anatase TiO2, titanium vacancy (V_Ti), charge -1, spin 1/2, about Cs symmetry, nucleus: Ti with 6 O at 1.80 to 2.23 Å, 3.18 Å from the atom with the most spin | DD-PBE0 on HSE06 geometries (remark: this charge is never the stable one; the state is in doubt) | ⁴⁷Ti Fermi contact term a_iso 1.06 MHz | anisotropic HFCC b(⁴⁷Ti) in A∥ = A_iso + 2b -0.05 MHz | ⁴⁷Ti QCC 33.1 MHz | integrated spin magnetization in the atom's Voronoi volume -0.004 electrons